sodium cyanate [Cm] / DD-r2SCANH / excess of the least direct gap over the band gap by DD-r2SCANH 0.20 eV
SrAu2O4 [I41/a] / DD-r2SCANH with spin-orbit coupling / excess of the least direct gap over the band gap by DD-r2SCANH 0.00 eV
Sc₂Sr₃O₅Cl₂ [I4/mmm] / DD-r2SCANH with spin-orbit coupling / excess of the least direct gap over the band gap by DD-r2SCANH 0.27 eV
Li3ScBr6 [C2] / DD-r2SCANH with spin-orbit coupling / excess of the least direct gap over the band gap by DD-r2SCANH 0.17 eV
NaZn(CO₃)(OH) [Pc] / DD-r2SCANH with spin-orbit coupling / excess of the least direct gap over the band gap by DD-r2SCANH 0.00 eV
beryllium carbonate [P4₂/mbc] / DD-r2SCANH / excess of the least direct gap over the band gap by DD-r2SCANH 0.01 eV
aluminum phosphate [P6₃mc] / DD-r2SCANH / excess of the least direct gap over the band gap by DD-r2SCANH 0.00 eV
lithium iodate [P6₃] / DD-r2SCANH with spin-orbit coupling / excess of the least direct gap over the band gap by DD-r2SCANH 0.02 eV
TiLa₂S₅ [Pba2] / DD-r2SCANH with spin-orbit coupling / excess of the least direct gap over the band gap by DD-r2SCANH 0.00 eV
Cs₂MgTe₂O₆ [P3̄m1] / DD-r2SCANH with spin-orbit coupling / excess of the least direct gap over the band gap by DD-r2SCANH 0.23 eV
double perovskite Cs2BiCuCl6 [Fm-3m] / DD-r2SCANH with spin-orbit coupling / excess of the least direct gap over the band gap by DD-r2SCANH 0.56 eV
zinc selenide / DD-r2SCANH with spin-orbit coupling / excess of the least direct gap over the band gap by DD-r2SCANH 0.00 eV
IrPSe [P2₁3] / DD-r2SCANH with spin-orbit coupling / excess of the least direct gap over the band gap by DD-r2SCANH 0.55 eV
PbSnO2 [Pmma] / DD-r2SCANH with spin-orbit coupling / excess of the least direct gap over the band gap by DD-r2SCANH 0.00 eV
HfS2 [P63mc] / DD-r2SCANH with spin-orbit coupling / excess of the least direct gap over the band gap by DD-r2SCANH 0.85 eV
teepleite (Na₂BO₄H₄Cl) / DD-r2SCANH / excess of the least direct gap over the band gap by DD-r2SCANH 0.00 eV
SrTa2O6 [P4/mmm] / DD-r2SCANH with spin-orbit coupling / excess of the least direct gap over the band gap by DD-r2SCANH 0.52 eV
PdCuKSe₅ [P2₁/m] / DD-r2SCANH with spin-orbit coupling / excess of the least direct gap over the band gap by DD-r2SCANH 0.08 eV
ScCuSrS₃ [Cmcm] / DD-r2SCANH with spin-orbit coupling / excess of the least direct gap over the band gap by DD-r2SCANH 0.23 eV
TiPbBaO₄ [P2₁] / DD-r2SCANH with spin-orbit coupling / excess of the least direct gap over the band gap by DD-r2SCANH 0.05 eV
FLiBe [I4̄2d] / DD-r2SCANH / excess of the least direct gap over the band gap by DD-r2SCANH 0.00 eV
Si2(CN2)N2 [Aea2] / DD-r2SCANH / excess of the least direct gap over the band gap by DD-r2SCANH 0.06 eV
Tl4BaSBr4 [I4/m] / DD-r2SCANH with spin-orbit coupling / excess of the least direct gap over the band gap by DD-r2SCANH 0.00 eV
WSrBa₂O₆ [Fm3̄m] / DD-r2SCANH with spin-orbit coupling / excess of the least direct gap over the band gap by DD-r2SCANH 0.05 eV